Calculated properties

LaCuOSe [P4/nmm], carriers: holes; HSE06; hole mass in HSE06, in the lightest direction 0.60 mₑ; hole mass in HSE06, in the heaviest direction 2.74 mₑ; assured density-of-states mass of the holes in HSE06 0.84 mₑ; complexity factor of the holes in HSE06 1.0; assured complexity factor of the holes in HSE06 1.0; least vertical distance from the holes' band to the next, near its edge, in HSE06 0.14 eV
Ga2Mg2SrN4 [P4/m], carriers: holes; HSE06; hole mass in HSE06, in the lightest direction 0.69 mₑ; hole mass in HSE06, in the heaviest direction 9.05 mₑ; assured density-of-states mass of the holes in HSE06 2.69 mₑ; complexity factor of the holes in HSE06 2.7; assured complexity factor of the holes in HSE06 1.9; least vertical distance from the holes' band to the next, near its edge, in HSE06 0.02 eV
Cu2ZnSnTeSe3 [P1], carriers: holes; HSE06; hole mass in HSE06, in the lightest direction 0.34 mₑ; hole mass in HSE06, in the heaviest direction 0.99 mₑ; assured density-of-states mass of the holes in HSE06 0.49 mₑ; complexity factor of the holes in HSE06 1.0; assured complexity factor of the holes in HSE06 1.0; least vertical distance from the holes' band to the next, near its edge, in HSE06 0.05 eV
CuGeAsS [Pmn2_1], carriers: holes; HSE06; hole mass in HSE06, in the lightest direction 0.20 mₑ; hole mass in HSE06, in the heaviest direction 4.24 mₑ; assured density-of-states mass of the holes in HSE06 0.66 mₑ; complexity factor of the holes in HSE06 2.0; assured complexity factor of the holes in HSE06 2.0; least vertical distance from the holes' band to the next, near its edge, in HSE06 0.18 eV
SnMgAg2Te4 [I-4], carriers: holes; HSE06; hole mass in HSE06, in the lightest direction 0.44 mₑ; hole mass in HSE06, in the heaviest direction 0.54 mₑ; assured density-of-states mass of the holes in HSE06 0.49 mₑ; complexity factor of the holes in HSE06 1.0; assured complexity factor of the holes in HSE06 1.0; least vertical distance from the holes' band to the next, near its edge, in HSE06 0.01 eV
SnGa4Sb2Se [I-4], carriers: holes; HSE06; hole mass in HSE06, in the lightest direction 0.17 mₑ; hole mass in HSE06, in the heaviest direction 0.46 mₑ; assured density-of-states mass of the holes in HSE06 0.18 mₑ; complexity factor of the holes in HSE06 0.7; assured complexity factor of the holes in HSE06 0.7; least vertical distance from the holes' band to the next, near its edge, in HSE06 0.15 eV
In4CdAs4Se [Cm], carriers: holes; HSE06; hole mass in HSE06, in the lightest direction 0.43 mₑ; hole mass in HSE06, in the heaviest direction 0.62 mₑ; assured density-of-states mass of the holes in HSE06 0.54 mₑ; complexity factor of the holes in HSE06 1.0; assured complexity factor of the holes in HSE06 1.0; least vertical distance from the holes' band to the next, near its edge, in HSE06 0.04 eV
InHgCuTe3 [Cc], carriers: holes; HSE06; hole mass in HSE06, in the lightest direction 0.25 mₑ; hole mass in HSE06, in the heaviest direction 0.62 mₑ; assured density-of-states mass of the holes in HSE06 0.38 mₑ; complexity factor of the holes in HSE06 1.0; assured complexity factor of the holes in HSE06 1.0; least vertical distance from the holes' band to the next, near its edge, in HSE06 0.05 eV